DFT results

Calculations on neutral lithium at an interstitial site in Ge2SbAlTe5 in P3m1, #156 (36 atoms per supercell, pure elements as reference) with r2SCAN+rVV10 (remark: doubtful: it includes the strain energy of another functional's geometry) yield a defect formation enthalpy ΔHf of -1.14 eV.

With PBE+D3(BJ), we obtain for neutral selenium on the zinc site in MgZnSe2 in P3m1, #156 (36-atom supercell at -0.8% equibiaxial strain parallel to (0001), pure elements as reservoirs) (remark: doubtful: it includes the strain energy of another functional's geometry) a defect formation enthalpy ΔHf of 3.08 eV.